First-principles data

hexagonal W$_4$VC$_5$ [No. 187] by DFT-HSE06 (remark: doubtful: it includes the strain energy of another functional's geometry) -> formation energy -0.19 eV per atom
tetragonal BaZrN$_2$ [No. 129], at 4 GPa by BLYP -> lowest optical phonon at the zone centre (negative if imaginary) 77.45 cm⁻¹
AlBAs2 [P-4m2], -0.75% biaxial strain in the (001) plane by RS-DDH -> theoretical smallest direct gap 1.190 eV
hexagonal FrScS$_2$ [No. 194] by PET-MAD-S 1.6 (machine-learned potential) -> shear modulus (Hill average) 25.27 GPa, Young's modulus (Hill average) 65.45 GPa, elastic constant C11 90.25 GPa, elastic constant C12 37.54 GPa, elastic constant C13 25.98 GPa, elastic constant C33 121.1 GPa